Calculated properties

RPBE+D4 run on O at the coincidence interface of Cu(111) with two sheets of 2H-MoS2, one solute atom per 1.04 nm², matched at 19:12 surface cells, rotated by 6.6°, MoS2 strained by -0.2% and -0.2% (remark: the same calculation in r2SCAN missed its lab check; an idealized interface, with no sites tried inside the MoS2; includes a transfer of charge that parted faces wouldn't have) finished: Rice-Wang change in the work of separation per solute atom (negative if embrittling) (solute on the MoS2 fracture surface) = -0.22 eV
r²SCAN with HSE06 band edges run on zircon (ZrSiO₄), Ptᵢ (remark: a lower state may be missing; spin-orbit coupling matters here, and is left out; less sure for a partly filled d or f shell; the host's gap may be too narrow) finished: transition level above valence band (0/-2) = 4.93 eV, transition level below conduction band (0/-2) = 1.52 eV